DFT (PBE) predicts that Ti₃Pt₃Ge₂Si [C222₁] has an average volume per atom of 17.6 Å³ per atom.